Calculations on Ag substituting for Mg in MgZr3Ti2 [P4/mmm] (1 in 4) with DFT (r2SCAN) yield a substitution energy of 0.01 eV.
Calculations on the (110) surface of TiRuIrAl [F-43m] (10.7 Å film) with DFT-PBEsol yield a surface energy of 2.86 J/m².
Calculations on an Al_Si center in trigonal Sn3Ge8Si [P3m1] (1 in 4) with PBEsol+D3(BJ) (remark: doubtful: it includes the strain energy of another functional's geometry) yield a substitution energy of -0.02 eV.
With DFT-PBEsol, we obtain for trigonal IrRh6Co7 [P3m1] a formation energy of 0.07 eV per atom.
Calculations on TaCoNi [I4mm] with PET-OMat-S (machine-learned potential) yield a bulk modulus of 200 GPa.
With PBEsol+D3(BJ), we obtain for a (010) slab of orthorhombic ordered Si0.5Ge0.5O2 [Cmmm] (9.2 Å film) an electron affinity of 5.63 eV.
With DFT (r2SCAN), we obtain for a slab model of the (010) surface of NbMo4 (about 9 Å thick ({110} on the underlying cubic axes), with Re for the outermost Mo) a work function of 4.85 eV.
With DFT (r2SCAN), we obtain for a 2D sheet of monoclinic LiCrBr4 [P2/m] (3 layers) a net magnetic moment of 0.50 μB per atom.
With DFT-PBEsol, we obtain for monoclinic Y4Sc3GaC4O4 [Pm] a hole mass (harmonic mean over directions) of 0.866 m_e and an energy of mixing from YScCO and YGaCO in the R-3m structure of 14.27 meV/atom.
Calculations on hexagonal Ca9Te2SeC9 [P-62m] with hybrid DFT (HSE06) yield a theoretical band gap of 1.68 eV.
With DFT (r2SCAN), we obtain for Mo substituting for Sc (15-fold site) in Sc5Si3 [P63/mcm] (1 in 20) a lattice constant a of 7.861 Å, a lattice constant c of 5.758 Å, a mean distance from the doped site to its 15 nearest neighbours of 3.157 Å and a change in volume per atom of -2.073 %.
Calculations on a Cl_Se center (site 6 of 6) in monoclinic YTlP2Se6 [P2_1] (4.17% Cl) with B3LYP (remark: doubtful) yield a theoretical widest gap near the Fermi level of 1.369 eV.